compound & symmetry & method & remark & energy of formation [eV/atom] \\
\hline
As1 O6 Pb1 Sb1 & P312 & hybrid DFT (HSE06) & doubtful: it includes the strain energy of another functional's geometry & -1.4 \\
Ge3 Rb2 Te5 & C2/m & vdW-DF-cx & - & -0.5 \\
Fe1 Mn2 Ni6 & C2/m & DFT (r2SCAN) & - & -0.1 \\
Ru5Pt2Ni & R-3m & MACE-MPA-0 (machine-learned potential) & - & 0.4 \\
B4 Fe2 Ta1 & Immm & RPA@PBEsol & doubtful: it includes the strain energy of another functional's geometry & -0.5 \\
Al5 Ga1 N5 Sb1 & P3m1 & PET-MAD-S 1.6 (machine-learned potential) & doubtful: it includes the strain energy of another functional's geometry & -1.2 \\
Mg2Au2Ga & Immm & DFT (r2SCAN) & - & -0.4 \\
Ti5 W1 & P6/mmm & MS0 & - & 0.1 \\
Ba3Ag2P4 & C2/m & DFT (r2SCAN) & - & -0.8 \\
Co1 Cr1 Pt6 & P4mm & hybrid DFT (HSE06) & doubtful: it includes the strain energy of another functional's geometry & -0.4 \\
cubic perovskite LaCuO3 & - & SevenNet-l3i5 (machine-learned potential) & - & -2.0 \\
As1 B4 N2 P1 & Cm & MACE-MPA-0 (machine-learned potential) & - & -0.1 \\
Cl1 F3 H2 Li6 & Cm & SevenNet-0 (machine-learned potential) & doubtful: it relaxed to a cell whose proportions differ from the given one's by over 8% & -1.8 \\
Hf1 Se1 Te3 W1 & Pm & hybrid DFT (HSE06) & doubtful: it includes the strain energy of another functional's geometry & -0.5 \\
Au4 In1 Sb1 Sn2 & I4/mmm & DFT (PBEsol) & - & -0.1 \\
C8H6F4 & P-1 & rVV10 & - & -0.6 \\
CuAu3Ag2In4Sn2 & Amm2 & DFT (r2SCAN) & - & -0.1 \\
Au1 Ga1 S2 & I-42d & PET-MAD-S 1.6+D3(BJ) (machine-learned potential) & - & -0.5 \\
Cu3 Li3 P2 S8 & P1 & DFT (r2SCAN) & - & -0.8 \\
As1 Ga1 In1 P1 & Pm & PET-MAD-S 1.6 (machine-learned potential) & - & -0.4 \\
Hg2Ge2PAs3 & Pc & DFT (PBEsol) & - & 0.0 \\
Co1 Ir1 Zr2 & R-3m & PET-OMat-S (machine-learned potential) & - & -0.6 \\
Ga1 P2 Zr6 & P-62m & DFT (r2SCAN) & - & -1.0 \\
La3 Lu1 Ni4 Sn2 & Amm2 & DFT (PBEsol) & - & -0.6 \\